Computed values

| formula | case | functional | remark | heat of reaction at 298 K (ΔH) [eV] |
|---|---|---|---|---|
| reaction Ti(C6H6)2(g) + 2 SiCl4(g) + 7 H2(g) → TiSi2(s) + C6H6(g) + 3 C2H4(g) + 8 HCl(g) | - | ωB97M(2) with measured sublimation enthalpies and rev-vdW-DF2's formation energy of the solid | the same calculation in ωB97M-V missed its lab check | 4.97 |
| reaction Ru(C6H6)(chd)(g) + AlH3(N(CH3)3)(g) → RuAl(s) + C6H6(g) + 3/4 N(CH3)3(g) + 13/4 C2H4(g) + 1/4 HCN(g) | chd: 1,3-cyclohexadiene | CCSD(T) with measured sublimation enthalpies and rev-vdW-DF2's formation energy of the solid | - | -0.72 |
| deposition of solid Rh from one Rh(CH2CHCH2)(CO)2(g) and 21/4 O2(g), releasing 5 CO2(g) and 5/2 H2O(g) | - | CCSD(T) with measured sublimation enthalpies | - | -24.43 |
| reaction Ru(chd)(CO)3(g) + O3(g) → Ru(s) + C6H6(g) + 3 CO2(g) + H2(g) | chd: 1,3-cyclohexadiene | ωB97M-V with measured sublimation enthalpies | this method missed its lab check | -9.53 |
| reaction 5 MoH2Cp2(g) + 3 SiCl4(g) + 11 H2(g) → Mo5Si3(s) + 5 CpH(g) + 15/2 C2H4(g) + 5 C2H2(g) + 12 HCl(g) | - | CCSD(T) with measured sublimation enthalpies and rev-vdW-DF2's formation energy of the solid | - | 14.12 |
| reaction MoH2Cp2(g) + 2/3 Si3H8(g) → MoSi2(s) + 2 CpH(g) + 8/3 H2(g) | - | ωB97M-V with measured sublimation enthalpies and rev-vdW-DF2's formation energy of the solid | this method missed its lab check | -2.31 |
| reaction Cu(hfac)(vtms)(g) + 2 Al(C2H5)3(g) → CuAl2(s) + vtms(g) + 3/5 CHCCHCCF2(g) + 6 C2H4(g) + 2 CO(g) + 1/2 H2(g) + 24/5 HF(g) | hfac: hexafluoroacetylacetonate, vtms: vinyltrimethylsilane, SiC5H12 | ωB97M-V with measured sublimation enthalpies and rev-vdW-DF2's formation energy of the solid | this method missed its lab check | 6.20 |
| reaction Mo(PhEt)2(g) → Mo(s) + PhEt(g) + cyclo[C(CHCH2)CHCHCHCHCH](g) + H2(g) | PhEt: ethylbenzene | ωB97M(2) with measured sublimation enthalpies | the same calculation in ωB97M-V missed its lab check | 0.24 |